ErAlSi in Cmcm / r2SCAN / cell volume per atom 19 Å^3/atom
ZnBi2O2Cl4 in P-4m2, no. 115 / r2SCAN+rVV10 / bulk modulus K 39 GPa